DFT results

We ran vdW-DF3-opt2 on Bi<sub>4</sub>CaLi<sub>8</sub>Sr in #10 (remark: doubtful: it includes the strain energy of another functional's geometry) and found that its formation energy referenced to the R-3m phases of Li<sub>4</sub>SrBi<sub>2</sub> and Li<sub>4</sub>CaBi<sub>2</sub> is 3.347 meV per atom.